Calculated properties

[r²SCAN+rVV10] HgK6O2 (P-31m, No. 162): energy of formation = -0.8 eV/atom
[DFT (r2SCAN)] MoNNa5O4 (Cmcm, No. 63): mean electron mass = 3.40 m_e
[DFT (r2SCAN)] Ga9Sr5 (R-3m, No. 166): unscreened plasma energy of free electrons = 3.42 eV, least unscreened plasma energy over polarisations = 1.44 eV, lowest plasmon = 12.23 eV, plasmonic quality −ε1/ε2 at 633 nm = 0.10, sunlight absorbed by an opaque piece = 39 %, daylight through a 10 nm film = 21 %
[DFT (r2SCAN)] P4Ti7 (C2/m, No. 12): states at the Fermi level per eV per atom of its element (Ti 3d) = 0.90, states at the Fermi level per eV per atom of its element (P 3p) = 0.060
[r²SCAN+U+rVV10] Tl2VI4Br2 (C2/m): volume = 34 Å³/atom
[DFT (r2SCAN)] YOsGeSi (P21/m): unscreened plasma energy of free electrons = 3.64 eV, least unscreened plasma energy over polarisations = 2.52 eV, lowest plasmon = 18.36 eV, sunlight absorbed by an opaque piece = 55 %, daylight through a 10 nm film = 32 %, width of hyperbolic range = 0.00 eV
[DFT (r2SCAN)] Ca4In5La (P4/mmm, No. 123): mean Bader charge (Ca) = 1.31 e, mean Bader charge (La) = 1.17 e, mean Bader charge (In) = -1.28 e
[r²SCAN+rVV10] Ag3Cl8Pa (C222, No. 21): distance to the next valence band = 0.02 eV
[DFT (r2SCAN)] HfTa2Si (Cmcm): shear modulus = 92.5 GPa, Young's modulus = 238 GPa, Poisson ratio = 0.28, density = 13.2 g/cm³, hydrostatic bulk modulus = 183 GPa, universal anisotropy index = 0.24
[DFT (r2SCAN)] GeSr2Zn3 (Fmmm, No. 69): interband ε2 (0.5 eV) = 60, interband ε2 (0.75 eV) = 50, interband ε2 (1 eV) = 33, interband ε2 (1.25 eV) = 27, interband ε2 (1.5 eV) = 25, interband ε2 (2 eV) = 11
[r²SCAN shifted to the HSE06 gap] AgF8Li2Pt (Cmmm, No. 65): refractive index at long wavelengths = 1.75, electronic permittivity = 3.07, refractive index at 589 nm = 1.87, birefringence at long wavelengths = 0.312, birefringence at 589 nm = 0.508, Abbe number = 4.4
[DFT (r2SCAN)] NiPd4Zn3 (P4/mmm, No. 123): magnetisation = 0.073 T, spin polarisation at Fermi level = -39 %
[r²SCAN+rVV10] F4H7N2Sc (C2, No. 5): mean Bader charge (Sc) = 2.22 e, mean Bader charge (N) = -1.21 e, mean Bader charge (H) = 0.48 e, mean Bader charge (F) = -0.79 e
[r²SCAN shifted to the HSE06 gap] Ba3O9W2 (R-3c, No. 167): refractive index at long wavelengths = 2.03, electronic permittivity = 4.14, refractive index at 589 nm = 2.08, birefringence at long wavelengths = 0.103, birefringence at 589 nm = 0.113, Abbe number = 35
[DFT (r2SCAN)] Pt7Sc3Si4 (C2/m, No. 12): colour CIELAB (L*) = 75, colour CIELAB (a*) = 0.00, colour CIELAB (b*) = 1, colour CIELAB (C*) = 1
[DFT (r2SCAN)] As4Cu2Mn2Sr3 (P-3m1, No. 164): field gradient Vzz (Mn) = -1.05 ×10²¹ V/m², field gradient's asymmetry (Mn) = 0.00, quadrupole coupling size (Mn) = 8.35 MHz, highest NQR line (Mn) = 2.51 MHz, field gradient Vzz (Cu) = 10.4 ×10²¹ V/m², field gradient's asymmetry (Cu) = 0.00